Calculated properties

Crystal & System & Method & Calculated band gap [eV] \\
\hline
Zr$_8$Sc & (001) slab, ca. 9 Å thick, outermost scandium exchanged for hafnium & optPBE-vdW & 0.0 \\